Relaxed structures from a DFT study of Si on Sb's site at the Ga core of the 90° Shockley partial in GaSb (F-43m)

They can include metastable forms and reference structures, such as a clean host or a free molecule. Learned potentials proposed many of the starting structures, and made any amorphous part.

The defect in the dipole's cell (Ga288Sb287Si, charge -1), relaxed in r2SCAN:
576
Lattice="21.2393 -21.3152 0.0118 23.7565 21.3152 -0.032 0 0 17.3492" pbc="T T T"
Sb 22.126 -18.212 0.012
Ga 24.605 -17.319 0.011
Sb 24.492 -14.66 0.008
Sb 16.976 -14.637 0.01
Ga 19.487 -13.751 0.013
Ga 26.957 -13.723 0.001
Sb 11.879 -11.085 0.021
Sb 19.445 -11.088 0.009
Sb 26.921 -11.08 -0.001
Ga 21.954 -10.208 0.006
Sb 29.427 -7.567 -0.006
Sb 21.983 -7.547 0.007
Ga 24.49 -6.657 0.002
Ga 31.918 -6.704 0.016
Ga 16.972 -6.646 0
Ga 9.293 -6.392 0.018
Sb 31.966 -4.052 0.015
Si 9.217 -3.956 0.016
Sb 17.091 -3.985 -0.004
Sb 24.607 -3.995 0.002
Ga 4.169 -3.122 0.018
Ga 19.642 -3.111 0
Ga 27.118 -3.097 -0.006
Sb 20.005 -0.463 0
Ga 1.242 0.443 0.035
Sb 22.851 3.104 -0.003
Sb 38.352 3.065 0.005
Sb 15.511 3.225 -0.002
Ga 17.987 4.049 0.001
Ga 25.375 4.015 -0.004
Ga 40.851 4.018 -0.01
Sb 33.098 6.611 0.023
Sb 18.063 6.683 0.004
Sb 25.502 6.673 -0.002
Ga 35.628 7.536 -0.006
Ga 20.546 7.562 -0.003
Ga 28.024 7.562 0.002
Sb 20.574 10.209 0.001
Sb 28.074 10.226 -0.002
Ga 15.608 11.044 0.025
Ga 23.06 11.108 -0.008
Ga 30.591 11.134 0.012
Sb 23.026 13.763 -0.01
Sb 30.594 13.803 -0.005
Ga 18.056 14.573 -0.015
Ga 25.519 14.656 -0.012
Sb 25.42 17.312 -0.019
Ga 20.409 18.182 -0.017
Sb 3.779 -0.462 0.098
Ga 8.595 0.44 0.074
Ga 33.073 3.917 0.069
Sb 15.584 13.681 0.067
Ga 34.467 -3.262 0.188
Ga 14.934 0.666 0.337
Sb 34.986 -0.682 0.694
Ga 12.64 0.628 1.328
Sb 37.624 -0.655 1.919
Sb 13.187 -3.859 1.968
Ga 8.084 -3.091 2.034
Sb 11.874 3.131 2.019
Sb 30.627 -11.104 2.144
Sb 10.613 -7.429 2.142
Ga 13.157 -6.54 2.097
Ga 15.818 -3.055 2.136
Sb 31.103 -0.496 2.121
Ga 26.275 0.462 2.093
Ga 42.519 0.47 2.14
Ga 7.032 4.051 2.119
Ga 14.279 4.135 2.132
Ga 9.418 7.583 2.095
Ga 24.131 18.19 2.147
Sb 18.392 -18.194 2.178
Ga 20.885 -17.297 2.181
Sb 20.756 -14.644 2.176
Sb 28.189 -14.625 2.153
Ga 15.659 -13.791 2.179
Ga 23.25 -13.76 2.172
Sb 15.65 -11.104 2.17
Sb 23.203 -11.104 2.17
Ga 33.126 -10.29 2.159
Ga 18.175 -10.207 2.18
Ga 25.691 -10.206 2.171
Ga 10.618 -10.125 2.183
Sb 33.114 -7.664 2.165
Sb 25.715 -7.553 2.169
Sb 18.208 -7.534 2.185
Ga 20.736 -6.66 2.177
Ga 28.208 -6.675 2.161
Sb 5.515 -3.956 2.18
Sb 20.859 -3.996 2.182
Sb 28.302 -4.017 2.162
Ga 38.007 -3.27 2.168
Ga 30.796 -3.155 2.186
Ga 23.386 -3.095 2.167
Sb 16.402 -0.44 2.239
Sb 23.724 -0.444 2.15
Ga 5.111 0.433 2.243
Ga 18.892 0.44 2.2
Sb 4.603 3.082 2.167
Sb 19.143 3.097 2.171
Sb 26.634 3.109 2.152
Ga 36.937 3.865 2.167
Ga 21.638 3.999 2.168
Ga 29.205 3.974 2.16
Sb 29.296 6.648 2.161
Sb 36.885 6.574 2.155
Sb 14.348 6.747 2.167
Sb 21.761 6.655 2.166
Ga 31.841 7.518 2.204
Ga 16.841 7.554 2.174
Ga 24.258 7.564 2.166
Sb 16.853 10.188 2.188
Sb 24.306 10.223 2.164
Sb 31.87 10.212 2.175
Ga 19.329 11.085 2.17
Ga 26.811 11.123 2.163
Sb 19.292 13.732 2.169
Sb 26.795 13.783 2.16
Ga 21.766 14.634 2.16
Ga 29.303 14.698 2.151
Sb 21.66 17.287 2.15
Sb 23.779 20.849 2.158
Ga 35.588 -6.817 2.276
Sb 34.288 3.012 2.291
Sb 35.563 -4.185 2.376
Sb 7.691 -0.419 2.391
Ga 33.549 0.447 2.609
Sb 12.668 -0.401 3.866
Ga 12.069 -3.002 4.215
Sb 41.231 -0.465 4.245
Ga 29.87 0.451 4.242
Ga 38.657 0.453 4.202
Ga 10.67 4.092 4.215
Sb 10.654 6.724 4.248
Sb 22.134 -18.208 4.348
Ga 24.613 -17.314 4.346
Sb 16.973 -14.652 4.342
Sb 24.485 -14.663 4.341
Ga 19.486 -13.763 4.343
Ga 26.961 -13.77 4.336
Sb 11.877 -11.091 4.344
Sb 19.448 -11.102 4.341
Sb 26.907 -11.124 4.335
Ga 29.389 -10.256 4.319
Ga 14.392 -10.154 4.329
Ga 21.957 -10.218 4.339
Sb 21.988 -7.558 4.338
Sb 29.381 -7.623 4.329
Sb 14.406 -7.464 4.298
Ga 31.881 -6.851 4.333
Ga 24.489 -6.659 4.335
Ga 9.403 -6.487 4.344
Sb 31.881 -4.233 4.33
Sb 24.606 -4.002 4.331
Sb 9.403 -3.782 4.31
Ga 4.149 -3.122 4.328
Ga 19.608 -3.088 4.346
Ga 27.11 -3.107 4.327
Sb 3.768 -0.464 4.345
Sb 27.382 -0.452 4.303
Ga 1.26 0.453 4.325
Sb 15.432 3.093 4.276
Sb 22.864 3.104 4.333
Sb 38.321 3.097 4.319
Sb 8.206 3.208 4.316
Ga 17.916 3.979 4.333
Ga 25.39 4.008 4.323
Ga 40.847 4.004 4.307
Sb 18.033 6.634 4.34
Sb 25.514 6.673 4.327
Ga 20.521 7.53 4.333
Ga 35.628 7.522 4.332
Ga 13.125 7.592 4.334
Ga 28.038 7.568 4.325
Sb 13.117 10.216 4.34
Sb 20.561 10.183 4.333
Sb 28.091 10.24 4.326
Ga 23.047 11.094 4.333
Ga 30.614 11.158 4.334
Sb 23.015 13.75 4.33
Sb 30.628 13.843 4.318
Ga 18.055 14.595 4.347
Ga 25.507 14.643 4.323
Sb 25.409 17.299 4.312
Ga 20.415 18.198 4.314
Ga 16.951 -6.607 4.352
Sb 39.221 -4.072 4.362
Sb 17.032 -3.935 4.355
Sb 19.983 -0.442 4.421
Ga 15.146 0.419 4.387
Ga 22.532 0.453 4.358
Sb 30.433 3.067 4.356
Sb 33.092 6.6 4.404
Ga 15.618 11.028 4.366
Sb 15.604 13.656 4.407
Ga 34.292 -3.289 4.542
Ga 33.056 3.904 4.466
Ga 8.784 0.632 4.661
Sb 33.802 -0.694 5.065
Ga 11.064 0.634 5.68
Sb 31.151 -0.668 6.261
Sb 37.668 -0.503 6.434
Ga 42.5 0.453 6.419
Sb 11.814 3.126 6.366
Ga 9.429 7.566 6.438
Sb 18.365 -18.206 6.512
Ga 20.865 -17.312 6.516
Sb 20.743 -14.654 6.517
Sb 28.19 -14.623 6.518
Ga 23.24 -13.773 6.513
Ga 15.707 -13.741 6.51
Sb 15.675 -11.072 6.493
Sb 23.191 -11.115 6.512
Sb 30.631 -11.11 6.485
Ga 33.117 -10.256 6.52
Ga 10.626 -10.16 6.521
Ga 18.196 -10.197 6.507
Ga 25.68 -10.223 6.502
Sb 25.696 -7.572 6.506
Sb 33.109 -7.628 6.529
Sb 10.633 -7.468 6.518
Sb 18.228 -7.534 6.501
Ga 20.752 -6.659 6.505
Ga 28.189 -6.712 6.5
Ga 13.17 -6.555 6.492
Sb 28.251 -4.068 6.503
Sb 5.44 -4.004 6.504
Sb 20.872 -4.001 6.499
Sb 13.213 -3.865 6.478
Ga 30.741 -3.27 6.479
Ga 37.966 -3.169 6.51
Ga 7.94 -3.058 6.482
Ga 23.399 -3.101 6.501
Sb 23.749 -0.453 6.515
Ga 26.256 0.479 6.493
Sb 4.599 3.106 6.508
Sb 19.12 3.088 6.506
Sb 26.615 3.122 6.503
Ga 14.297 3.995 6.46
Ga 21.63 3.986 6.498
Ga 29.166 4.009 6.496
Ga 37.042 3.994 6.525
Ga 7.048 4.054 6.514
Sb 14.327 6.646 6.482
Sb 21.755 6.647 6.501
Sb 29.28 6.673 6.505
Sb 36.951 6.663 6.499
Ga 16.813 7.52 6.509
Ga 24.258 7.547 6.496
Ga 31.818 7.552 6.54
Sb 16.842 10.163 6.532
Sb 24.302 10.207 6.498
Sb 31.861 10.231 6.513
Ga 19.325 11.056 6.502
Ga 26.808 11.099 6.495
Sb 19.301 13.703 6.5
Sb 26.781 13.76 6.491
Ga 21.766 14.642 6.496
Ga 29.29 14.653 6.484
Sb 21.668 17.301 6.486
Ga 24.144 18.203 6.481
Sb 23.808 20.866 6.462
Ga 35.596 -6.804 6.58
Sb 35.57 -4.173 6.649
Ga 15.804 -3.012 6.554
Sb 7.341 -0.442 6.606
Ga 4.863 0.443 6.554
Ga 18.668 0.446 6.581
Sb 34.521 3.065 6.635
Sb 16.066 -0.351 6.737
Ga 35.24 0.492 6.944
Sb 11.072 -0.419 8.197
Ga 30.134 0.453 8.544
Sb 14.445 -7.517 8.64
Ga 11.713 -3.012 8.553
Sb 27.548 -0.456 8.595
Sb 41.39 -0.467 8.626
Ga 38.906 0.438 8.554
Sb 30.471 3.095 8.636
Ga 10.686 4.076 8.555
Sb 10.647 6.705 8.606
Ga 13.13 7.549 8.647
Sb 22.124 -18.212 8.687
Ga 24.602 -17.316 8.685
Sb 24.491 -14.658 8.682
Sb 16.976 -14.638 8.685
Ga 19.487 -13.751 8.687
Ga 26.959 -13.728 8.675
Sb 11.881 -11.093 8.695
Sb 19.444 -11.088 8.684
Sb 26.921 -11.084 8.673
Ga 14.407 -10.193 8.668
Ga 21.955 -10.208 8.681
Ga 29.413 -10.214 8.653
Sb 29.426 -7.567 8.669
Sb 21.983 -7.547 8.682
Ga 24.49 -6.656 8.677
Ga 31.917 -6.704 8.691
Ga 9.309 -6.618 8.691
Ga 16.982 -6.648 8.675
Sb 31.966 -4.052 8.69
Sb 39.215 -4.101 8.654
Sb 9.213 -3.955 8.692
Sb 17.1 -3.987 8.67
Sb 24.605 -3.995 8.677
Ga 4.163 -3.108 8.691
Ga 19.65 -3.111 8.675
Ga 27.116 -3.097 8.669
Sb 20.006 -0.463 8.676
Ga 1.237 0.444 8.709
Ga 22.518 0.456 8.658
Sb 8.268 3.098 8.658
Sb 22.85 3.103 8.672
Sb 38.352 3.066 8.68
Sb 15.512 3.227 8.673
Ga 33.073 3.915 8.744
Ga 25.374 4.012 8.671
Ga 40.851 4.018 8.664
Ga 17.989 4.05 8.675
Sb 33.098 6.608 8.697
Sb 18.064 6.684 8.679
Sb 25.498 6.669 8.672
Ga 35.63 7.529 8.668
Ga 20.547 7.563 8.671
Ga 28.021 7.552 8.676
Sb 13.124 10.178 8.656
Sb 20.575 10.21 8.676
Sb 28.065 10.215 8.673
Ga 15.608 11.043 8.699
Ga 23.061 11.109 8.667
Ga 30.584 11.102 8.687
Sb 15.584 13.68 8.741
Sb 23.028 13.765 8.664
Sb 30.559 13.77 8.67
Ga 18.056 14.573 8.659
Ga 25.522 14.656 8.662
Sb 25.419 17.313 8.655
Ga 20.413 18.182 8.658
Sb 3.779 -0.452 8.773
Ga 8.6 0.417 8.751
Ga 34.466 -3.261 8.862
Ga 14.941 0.667 9.016
Sb 34.985 -0.681 9.368
Ga 12.653 0.649 10.019
Sb 37.625 -0.655 10.594
Sb 13.224 -3.862 10.683
Sb 11.875 3.145 10.697
Sb 28.191 -14.631 10.828
Ga 23.25 -13.761 10.849
Sb 15.65 -11.105 10.848
Sb 23.203 -11.104 10.845
Sb 30.627 -11.105 10.818
Ga 33.126 -10.291 10.833
Ga 25.692 -10.206 10.844
Sb 33.114 -7.664 10.839
Sb 25.714 -7.553 10.843
Ga 28.208 -6.675 10.835
Ga 13.174 -6.55 10.77
Sb 28.301 -4.017 10.837
Ga 38.008 -3.27 10.841
Ga 15.85 -3.052 10.819
Ga 23.385 -3.095 10.844
Sb 31.102 -0.496 10.796
Sb 23.724 -0.445 10.826
Ga 26.275 0.461 10.768
Ga 42.52 0.47 10.815
Sb 4.598 3.092 10.844
Sb 19.143 3.099 10.846
Sb 26.634 3.108 10.827
Ga 36.937 3.866 10.843
Ga 7.036 4.043 10.8
Ga 21.639 3.999 10.844
Ga 29.205 3.971 10.835
Ga 14.284 4.14 10.808
Sb 29.295 6.646 10.837
Sb 36.884 6.576 10.833
Sb 21.761 6.655 10.841
Sb 14.35 6.751 10.842
Ga 9.418 7.581 10.771
Ga 16.843 7.557 10.849
Ga 24.259 7.563 10.841
Sb 24.305 10.222 10.84
Ga 19.33 11.086 10.845
Ga 26.811 11.119 10.84
Sb 19.293 13.733 10.843
Sb 26.793 13.781 10.837
Ga 21.768 14.635 10.835
Ga 29.305 14.682 10.848
Sb 21.664 17.289 10.826
Ga 24.137 18.191 10.827
Sb 23.781 20.85 10.835
Sb 18.392 -18.194 10.854
Ga 20.885 -17.297 10.857
Sb 20.755 -14.644 10.852
Ga 15.66 -13.793 10.855
Ga 10.625 -10.155 10.869
Ga 18.176 -10.208 10.856
Sb 10.634 -7.461 10.858
Sb 18.209 -7.535 10.863
Ga 20.737 -6.66 10.853
Sb 5.466 -3.969 10.873
Sb 20.858 -3.996 10.861
Ga 30.796 -3.155 10.861
Ga 7.978 -3.031 10.927
Sb 16.407 -0.436 10.919
Ga 5.091 0.447 10.927
Ga 18.897 0.442 10.877
Ga 31.841 7.512 10.88
Sb 16.854 10.19 10.863
Sb 31.869 10.206 10.855
Ga 35.588 -6.817 10.95
Sb 35.563 -4.185 11.05
Sb 34.288 3.013 10.967
Sb 7.681 -0.366 11.092
Ga 33.549 0.447 11.284
Sb 12.658 -0.396 12.549
Ga 12.065 -2.998 12.913
Sb 41.231 -0.465 12.92
Ga 29.87 0.451 12.917
Ga 38.658 0.453 12.876
Ga 10.67 4.09 12.899
Sb 10.654 6.722 12.925
Sb 22.134 -18.208 13.025
Ga 24.612 -17.314 13.029
Sb 16.973 -14.652 13.018
Sb 24.485 -14.663 13.018
Ga 19.486 -13.763 13.018
Ga 26.961 -13.77 13.009
Sb 11.876 -11.091 13.039
Sb 19.448 -11.102 13.017
Sb 26.907 -11.124 13.008
Ga 29.389 -10.256 12.993
Ga 14.392 -10.153 13.006
Ga 21.957 -10.218 13.014
Sb 21.988 -7.558 13.014
Sb 29.381 -7.623 13.003
Sb 14.405 -7.461 12.983
Ga 31.881 -6.851 13.007
Ga 24.489 -6.659 13.01
Ga 16.95 -6.607 13.029
Ga 9.403 -6.487 13.044
Sb 31.882 -4.233 13.004
Sb 39.221 -4.072 13.036
Sb 24.606 -4.002 13.006
Sb 17.029 -3.935 13.048
Ga 4.147 -3.122 13.046
Ga 19.606 -3.088 13.027
Ga 27.11 -3.107 13.002
Sb 3.768 -0.463 13.032
Sb 27.382 -0.452 12.978
Ga 1.26 0.453 13.005
Ga 22.533 0.453 13.034
Sb 15.431 3.092 12.952
Sb 22.864 3.104 13.008
Sb 30.433 3.067 13.032
Sb 38.322 3.097 12.995
Sb 8.204 3.208 13.004
Ga 17.916 3.979 13.009
Ga 25.39 4.008 12.998
Ga 40.847 4.004 12.982
Sb 18.033 6.634 13.015
Sb 25.515 6.673 13.002
Ga 20.521 7.53 13.008
Ga 35.628 7.523 13.014
Ga 13.124 7.592 13.009
Ga 28.038 7.568 13.001
Sb 13.117 10.217 13.014
Sb 20.561 10.183 13.008
Sb 28.091 10.24 13.003
Ga 15.618 11.028 13.04
Ga 23.047 11.094 13.009
Ga 30.615 11.157 13.014
Sb 23.015 13.75 13.004
Sb 30.628 13.843 13.013
Ga 18.055 14.595 13.021
Ga 25.508 14.643 13.003
Sb 25.408 17.299 12.999
Ga 20.416 18.198 12.988
Sb 9.404 -3.783 13.079
Sb 19.984 -0.442 13.098
Ga 15.14 0.418 13.066
Ga 33.057 3.904 13.141
Sb 33.092 6.6 13.082
Sb 15.604 13.656 13.081
Ga 34.292 -3.289 13.215
Ga 8.784 0.634 13.384
Sb 33.802 -0.694 13.74
Ga 11.068 0.626 14.388
Sb 31.151 -0.668 14.936
Sb 11.817 3.123 15.047
Sb 37.668 -0.503 15.109
Ga 42.5 0.454 15.095
Ga 14.297 3.996 15.137
Ga 9.429 7.567 15.114
Sb 23.807 20.865 15.139
Sb 18.365 -18.206 15.188
Ga 20.865 -17.312 15.192
Sb 20.743 -14.655 15.192
Sb 28.188 -14.615 15.193
Ga 23.241 -13.773 15.189
Ga 15.707 -13.739 15.185
Sb 15.674 -11.07 15.17
Sb 23.191 -11.115 15.187
Sb 30.632 -11.109 15.16
Ga 33.117 -10.255 15.195
Ga 18.196 -10.196 15.183
Ga 25.68 -10.222 15.176
Ga 10.618 -10.129 15.208
Sb 25.696 -7.572 15.18
Sb 33.109 -7.628 15.204
Sb 18.226 -7.534 15.179
Sb 10.613 -7.434 15.236
Ga 20.75 -6.659 15.181
Ga 28.19 -6.712 15.175
Ga 13.151 -6.54 15.166
Sb 28.252 -4.068 15.178
Sb 5.484 -3.993 15.198
Sb 20.872 -4.001 15.177
Sb 13.17 -3.853 15.195
Ga 30.742 -3.27 15.153
Ga 37.966 -3.169 15.184
Ga 23.399 -3.101 15.177
Ga 15.771 -3.014 15.24
Sb 23.749 -0.453 15.19
Ga 4.884 0.432 15.238
Ga 26.256 0.48 15.168
Sb 4.603 3.098 15.186
Sb 19.119 3.087 15.182
Sb 26.615 3.123 15.178
Ga 21.629 3.986 15.173
Ga 29.166 4.012 15.171
Ga 37.042 3.994 15.201
Ga 7.044 4.066 15.194
Sb 14.327 6.647 15.157
Sb 21.755 6.647 15.176
Sb 29.281 6.675 15.18
Sb 36.951 6.662 15.177
Ga 16.812 7.52 15.184
Ga 24.257 7.548 15.172
Ga 31.818 7.558 15.217
Sb 16.842 10.163 15.206
Sb 24.302 10.207 15.174
Sb 31.862 10.237 15.193
Ga 19.324 11.056 15.177
Ga 26.808 11.102 15.173
Sb 19.3 13.702 15.174
Sb 26.783 13.762 15.168
Ga 21.765 14.642 15.171
Ga 29.287 14.666 15.181
Sb 21.663 17.3 15.162
Ga 24.139 18.202 15.163
Ga 35.596 -6.804 15.254
Sb 35.569 -4.173 15.322
Sb 7.348 -0.492 15.304
Ga 18.664 0.445 15.256
Sb 34.522 3.065 15.311
Ga 8.035 -3.123 15.374
Sb 16.063 -0.354 15.413
Ga 35.24 0.492 15.619
Sb 11.044 -0.457 16.882
Ga 11.502 -3.106 17.228
Ga 38.906 0.437 17.229
Ga 30.135 0.453 17.219
Ga 10.687 4.078 17.232
Ga 14.403 -10.183 17.342
Ga 29.413 -10.213 17.328
Sb 14.433 -7.509 17.314
Sb 39.212 -4.101 17.329
Sb 27.549 -0.456 17.27
Sb 41.389 -0.468 17.301
Ga 22.517 0.456 17.333
Sb 8.267 3.112 17.331
Sb 30.472 3.096 17.311
Sb 10.649 6.707 17.281
Ga 13.131 7.551 17.322
Sb 13.125 10.179 17.331
